DFT results

- rs-AlN with 33.3 cation% Sc, stress-free, one quasi-random Al32Sc16N48 cell: HSE06 on r²SCAN+rVV10 geometries (remark: not checked against measurements) highest filled level relative to the wurtzite phase's (aligned at the anions) 1.16 eV, lowest empty level relative to the wurtzite phase's (aligned at the anions) -1.12 eV
- a-SiO2 (4.1 OH/nm²), etch step (*O)2SiCl2 + HCl(g) → (*O)SiCl3 + *OH (HCl breaking the Si-O back bond; once the site has reacted with 1 HCl), at the Si that starts bonded to O at 1.60, O at 1.61, Cl at 2.03 and Cl at 2.04 Å, whose 1.61 Å bond breaks, 1.45 nm² cell: r²SCAN+rVV10 (remark: one patch of a glass that a learned potential made; one site of one small amorphous model; the surface is metastable, as it has a lower form) change in the cell's outward dipole (with the products adsorbed, from the surface before the step) 0.05 e Å
- amorphous Ga-Zn oxide (Ga:Zn = 1:5), O atom (neighbours Zn at 1.91 Å (which has 3 O), Zn at 1.98 Å (4 O), Zn at 1.99 Å (4 O), Zn at 2.05 Å (4 O); 2.8 Å from the defect) at an O vacancy (charge +1; the missing O was bonded to 1 Ga and 2 Zn; nearest metals Ga at 1.7 Å, Zn at 1.9 Å, Zn at 2.0 Å, Ga at 3.1 Å and Zn at 3.2 Å): HSE06 on r²SCAN geometries (remark: a learned potential made the glass; this form is never the stable one in HSE06) net s spin on the atom (in its PAW sphere) 0.004 electrons, net p spin on the atom (in its PAW sphere) 0.053 electrons
- monoclinic Ga2O3, substitutional Fe on the Ga site, charge +1, spin 2, on the Ga site with 6 O at a mean 2.00 Å, about C1 symmetry, nucleus: O with 3 Ga at 1.90 to 2.18 Å and 1 Fe at 1.91 Å, 1.91 Å from the atom with the most spin: r²SCAN on HSE06 geometries (remark: the ground state is unsure; in a test radical the isotropic part was over 25% off the all-electron value) isotropic ¹⁷O hyperfine coupling a -5.32 MHz, axial ¹⁷O hyperfine coupling b (A∥ = a + 2b) 1.88 MHz
- isolated slab with 5 metal-atom layers built from bulk ferroelectric Pca21 Hf0.5Zr0.5O2 in the (111) orientation, polar axis c, Hf and Zr in alternate planes, with 1 × (3 O replaced by 2 N) on each face per 45 Å² cell: one-shot HSE06 on r²SCAN+rVV10 orbitals and geometries (remark: not checked against measurements; the k-mesh can miss a band edge) ionisation energy (polarization's positive face) 5.38 eV, ionisation energy (polarization's negative face) 6.67 eV, electron affinity (polarization's positive face) 1.63 eV, electron affinity (polarization's negative face) 2.92 eV, calculated band gap (counting any surface states) 3.75 eV
- an O vacancy near the interface of SiO2 on the polar faces of 4H-SiC, 2.6 Å into the amorphous SiO2 from interface 1, the Si face, (0001), of 4H-SiC against SiO2, at a site bonded to 2 Si: HSE (remark: one site in one model; the carrier is trapped on other atoms nearby; this method missed its lab check) isotropic C-13 hyperfine coupling of the atom with the most spin (charge state +1) 84.2 MHz
- elementary step SiH3Cl* + * → SiH2Cl* + H* on Mo5Si3(110) with Si termination: r²SCAN+rVV10//rev-vdW-DF2 (remark: the same calculation in rev-vdW-DF2 missed its lab check; the barrier may be too low, as DFT didn't follow the whole path; it probably has a faster way to split) activation barrier from the adsorbed reactant 0.01 eV, energy of the transition state relative to the gas-phase reactant -1.42 eV
- gaseous LaI2(OH), name: hydroxodiiodolanthanum: PBE0-D3(BJ)//ωB97X-D3(BJ) (remark: not checked against measurements) vertical ionization energy 8.86 eV, adiabatic ionization energy (the cation is rearranged) 8.15 eV, adiabatic electron affinity 1.29 eV
- hydroxylated α-Al2O3(0001) slab carrying 15.3 bridging OH groups per square nanometer of surface, Si atom (in C6H15O3Si; bonded to 3 O, and to O of the surface) of the adsorbed product of the step O-H* + Si(OEt)4 → O-Si(OEt)3* + EtOH, coverage 0.73 per nm²: PBEsol ΔSCF on r²SCAN+rVV10 geometries (remark: its lab check passed, but had no case like this; the product may have lower forms) core-level Si 2p3/2 binding energy (from the vacuum level of the adsorbate-free surface, calibrated to one measured line) 106.64 eV
- clean m-ZrO2(-111), ligand transfer O* + SO2Cl2 → O-SO2Cl* + Cl*, which hands Cl to a top Zr atom (originally bonded to 6 O), 1.33 nm² cell: rev-vdW-DF2//r²SCAN+rVV10 (remark: not checked against measurements) activation barrier (from the adsorbed state) 0.50 eV, transition-state energy (relative to the separated reactants) -0.24 eV, reverse barrier 2.66 eV, overall barrier (largest rise from any state to a later one) 0.50 eV
- Au_6 cluster on the clean GaN(10-10) surface, lowest form found, unreacted with the surface: HSE06+D3(BJ)//r²SCAN+rVV10 (remark: the same calculation in r2SCAN+rVV10 missed its lab check; a larger cell may hold a lower, longer shape) binding energy per atom against isolated adatoms (positive if bound) 0.84 eV, binding energy per atom against free atoms (positive if bound) 2.84 eV, energy to split into adsorbed clusters of 4 and 2 atoms 0.73 eV
- 4H-SiC, substitutional La on the Si site, 4H polytype, quasi-cubic (k) Si site, charge -1, no free-carrier scattering, 1e20 defects/cm³, averaged over directions: HSE06 (partly with r²SCAN force constants) + T-matrix and Boltzmann transport (remark: the same calculation in r2SCAN missed its lab check on dopants that give free carriers; the defect's scattering is probably a little low; from a small supercell, whose images affect the defect strongly) lattice thermal conductivity at 300 K (with only the defect's force-constant change) 178 W/(m K)